Crystal  Symmetry  System  Functional  Remark  Result
gas-phase reaction cod → cyclo[CH2CHCHCH2CHCHCHCH] + H2  -  cod: 1,5-cyclooctadiene  RPBE//PBE0-D3(BJ)  not checked against measurements  heat of reaction, ΔH, at 298 K 85.8 kJ mol⁻¹
gas-phase electron-impact dissociative ionization e + BCl$_{2}$(OH$_{2}$) → BCl(OH$_{2}$)⁺ + Cl + 2e  -  -  B2GP-PLYP-D3(BJ)//ωB97X-D3(BJ)  not checked against measurements  thermochemical reaction threshold ΔE(0 K) 10.90 eV
Ge  Fd-3m  intrinsic stacking fault on (111), with 10×10²⁰ free electrons per cm³  PBEsol on r²SCAN geometries  not checked against measurements  fault energy per unit area 55.4 mJ/m²
periodic bulk crystal of Ga$_{2}$O$_{3}$  C2/m  etch reaction 1/2 Ga2O3(s) + 3 Hhfac(g) → Ga(hfac)3(g) + 1.5 H2O(g)  rev-vdW-DF2//r²SCAN+rVV10  only r2SCAN+rVV10 has a lab check's verdict  ΔE$_{overall}$ per atom removed -0.28 eV
gas-phase dissociative electron attachment e⁻ + SiI(NMe2) → Si(NMe2) + I⁻  -  -  PBE0-D3(BJ)//ωB97X-D3(BJ)  not checked against measurements  thermochemical reaction threshold ΔE(0 K) 0.07 eV
hydroxylated α-Al$_{2}$O$_{3}$(0001) (15.3 μ-OH nm⁻²) after F-for-OH substitution at 15.3 nm⁻²  -  reaction OH(surface) + HF(g) → F(surface) + H2O(g), 1.37 nm² cell  HSE06//r²SCAN+rVV10  not checked against measurements  mean energy change of the reaction on going from zero to this coverage -0.49 eV; average ΔE of reaction over the coverage range from 10.2 per nm² to the present coverage -0.33 eV
rupture of the Si–O bond of Si(OH)$_{3}$-OSi(OH)$_{3}$ (a molecular model of SiO$_{2}$) on water attack assisted by 1,2-diaminoethane in aqueous medium  -  3 further explicit waters, etchant at 1 mol/L, associative path  ωB97M-V/SMD//B3LYP-D4  this method missed its lab check  ΔG of the reactant complex vs. separated reactants (25 °C) 1.3 kJ mol⁻¹; free energy of TS1 (Si–O formation with H transfer) relative to the isolated reactants at 25 °C 38.1 kJ mol⁻¹; free energy of the adduct intermediate relative to the isolated reactants at 25 °C 28.5 kJ mol⁻¹; ΔG(isolated reactants → transition state 2) for cleavage of the Si–O bond at 25 °C 40.2 kJ mol⁻¹; ΔG$_{PC}$ relative to isolated reactants (T = 25 °C) 0.7 kJ mol⁻¹
gas-phase oxidative addition Rh(C2H4)(acac) + NH3 → RhH(C2H4)(acac)(NH2)  -  acac: acetylacetonate  ωB97M-V//ωB97X-D3(BJ)  -  Eckart tunneling coefficient of the highest-lying transition state at 100 °C 1.6; Eckart tunneling coefficient of the highest-lying transition state at 200 °C 1.3; Eckart tunneling coefficient of the highest-lying transition state at 300 °C 1.2; Eckart tunneling coefficient of the highest-lying transition state at 400 °C 1.2
Ce-substituted Pca2₁ Hf$_{0.5}$Zr$_{0.5}$O$_{2}$, 12.5% of cation sites  -  (111) film at 0% biaxial strain, one quasi-random Hf14Zr14Ce4O64 cell, single domain, axis 1 the long one and 3 along the polarization as counted from fluorite  r²SCAN+rVV10  not checked against measurements  elastic stiffness C$_{44}$ 85 GPa; elastic stiffness C$_{55}$ 82 GPa; elastic stiffness C$_{66}$ 117 GPa
H$_{3}$PO$_{4}$-assisted Si(NHSiH$_{3}$)$_{3}$-NH$_{2}$ + H2O reaction (aqueous Si–N cleavage, silicon nitride cluster model)  -  3 further explicit waters, etchant at 1 mol/L, associative path  ωB97M-V/SMD//B3LYP-D4  this method missed its lab check  E$_{el}$(product complex) − E$_{el}$(separated reactants) -136.0 kJ mol⁻¹
native copper oxide, modeled as Cu$_{2}$O(100) with 5.6 bridging OH groups per nm², versus SiOCH, modeled as methylated amorphous SiO$_{2}$ with 2.8 Si-CH$_{3}$ and 1.4 OH groups per nm²  -  initial uptake of bis(ethylcyclopentadienyl)ruthenium after the inhibitor aniline (100 Pa; a full layer wherever it stays), precursor at 10 Pa  transition-state theory on optB88-vdW//r²SCAN+rVV10 (no better than guessing on published processes)  r2SCAN+rVV10 missed its lab check on sticking probabilities; first steps on ideal surfaces, not a film's selectivity; one patch of a glass that a learned potential made; the limits are for a further step that takes 1 s or no time; the slab may have a lower form; this approach missed its lab check on selectivity; uptake on SiOCH is rough; uptake on oxidised Cu is rough  lower bound on log₁₀(r_Cu,ox/r_SiOCH) for oxidized Cu at 150 °C -21.9; log10(r$_{ox}$-Cu/r_SiOCH) upper bound (150 °C) -18.2
the reaction C6H6* → cyclo[CCHCHCHCHCH]* + H* on Ru(10-11)  -  -  harmonic transition-state theory on r²SCAN+rVV10//rev-vdW-DF2  the same calculation in rev-vdW-DF2 missed its lab check on barriers  lg(k$_{fwd}$/s⁻¹) at 200 °C 8.0; lg(k$_{fwd}$/s⁻¹) at 300 °C 8.9; lg(k$_{fwd}$/s⁻¹) at 400 °C 9.6; log10 of the backward rate constant in site⁻¹ s⁻¹ at 300 °C and unit coverages 7.0; log10 of the probability of reaction per surface impingement from the gas at 300 °C 0.0
gaseous InMe(acac)  -  name: (acetylacetonato)(methyl)indium  B2GP-PLYP-D3(BJ)//ωB97X-D3(BJ)  not checked against measurements  IE_v 6.87 eV; IE_ad 5.74 eV; vertical first electron affinity 0.92 eV; EA (adiabatic) 1.55 eV; negative-ion vertical detachment energy 2.13 eV
gas-phase reaction Si(OH)3 → Si(OH)2 + OH  -  -  a collision-limit estimate on r²SCAN-D4//PBE0-D3(BJ)  not checked against measurements  upper bound on log10(k∞/s⁻¹) at 200 °C -21.6; upper bound on log10(k∞/s⁻¹) at 300 °C -14.9; upper bound on log10(k∞/s⁻¹) at 400 °C -10.2
polar o-ZrO$_{2}$ with 3.12% of the cations replaced by Ca and 1.56% of the O sites left vacant as compensation  -  (111) film at 0% biaxial strain, one quasi-random Zr31CaO63 cell, single domain, axis 1 the long one and 3 along the polarization as counted from fluorite  DFT-PBEsol  not checked against measurements  elastic stiffness C$_{44}$ 77 GPa; elastic stiffness C$_{55}$ 76 GPa; elastic stiffness C$_{66}$ 108 GPa
gaseous PtBr4  -  -  ωB97M-V//PBE0-D3(BJ)  a ground state's spin is unsure  multiplicity of the most stable spin state 3
one extra H2O molecule (intact or dissociated into two OH groups) in amorphous In-Ga-Zn-O (In:Ga:Zn = 1:1:2)  -  at a site beside a void where it rests at charge 0 as two hydroxyls, with O bonded to Ga at 1.85 Å, Zn at 2.07 Å, and O bonded to Zn at 2.03 Å, In at 2.19 Å, Zn at 2.44 Å  DD-PBE0  a learned potential made the glass; not checked against measurements, and a related check on crystals missed; one site in one model  E(2 OH) − E(intact molecule) -0.49 eV
amorphous SiO$_{2}$ (densified)  -  one NO molecule, at one cell's lowest site, centred 2.51 Å from the nearest atom of the undisturbed glass, closest contact N to O 2.57 Å  r²SCAN+rVV10  not checked against measurements; the glass is a bond-switching model; the search can miss sites where the gas takes an electron or reacts  E$_{sol}$ (vs. free gas, < 0 if bound) 0.02 eV; E$_{sol}$(with ZPE) − E$_{sol}$(without ZPE) 0.05 eV
the gas-phase reaction [In(vinyl)Cl2]2 → 2 In(vinyl)Cl2  -  -  CCSD(T)//PBE0-D3(BJ)  not checked against measurements  enthalpy change of dissociation at 298 K 125.9 kJ mol⁻¹
an adatom of F on free-standing monolayer 1T-PtS2  -  -  hybrid DFT (HSE06)  a hybrid suits the metal reservoir poorly; not checked against measurements  neutral defect formation energy referenced to F$_{2}$ gas -0.73 eV
gaseous GaMe2(OtBu)⁻  -  doublet, anion of: (tert-butoxo)dimethylgallium  ωB97X-D3(BJ)  the ion is at best metastable  Hirshfeld atomic charge of Ga 0.14 e; least positive Hirshfeld charge on one methyl ligand -0.33 e; most positive Hirshfeld partial charge among the CH3 ligands -0.32 e; Hirshfeld charge on the tert-butoxide ligand -0.49 e; Hirshfeld atomic spin population of gallium 0.67; sum of Hirshfeld atomic spin populations within each CH3 ligand 0.1
initially bare Cu(100), after adsorbing 3.9 Br per nm²  -  1.01 nm² cell  r²SCAN+rVV10  from a provisional projection  mean ICOHP of the intact Cu–Cu back bonds before modification, for surface Cu bonded to 1 Br of the added atoms -0.91 eV; average back-bond ICOHP to Cu after surface modification (unbroken bonds, surface Cu with 1 added Br) -0.87 eV
gas-phase electron-impact dissociative ionization e + B(SiH$_{3}$)Cl$_{2}$ → B(SiH$_{3}$)Cl⁺ + Cl + 2e  -  -  B2GP-PLYP-D3(BJ)//ωB97X-D3(BJ)  not checked against measurements  thermochemical reaction threshold ΔE(0 K) 11.82 eV
gallium nitride  -  substitutional fluorine on the nitrogen site, in its lowest form at each charge  hybrid DFT (HSE06)  not checked against measurements  lowest principal elastic dipole moment at charge 0 (positive sign: defect expands the lattice) -1.2 eV; second-largest principal component of the elastic dipole tensor for charge state 0 (positive if the defect expands the lattice) 9.4 eV; largest eigenvalue of the defect force-dipole tensor at charge 0 (positive when the defect expands the lattice) 13.3 eV